pristine Ru(0001), reaction Hf(OtBu)4 → Hf(OtBu)3* + OtBu* (Hf(OtBu)4 = tetrakis(tert-butoxo)hafnium) at a full inhibitor layer of butanal (bound by butanal → C4H7O* + ½ H2; 3.8 per nm²), less one molecule per cell,, surface cell area 1.57 nm² by r2SCAN+rVV10 (remark: not checked against measurements; the inhibitors move aside, over an unknown barrier) -> reaction energy (from the separated reactants to the adsorbed products) -0.43 eV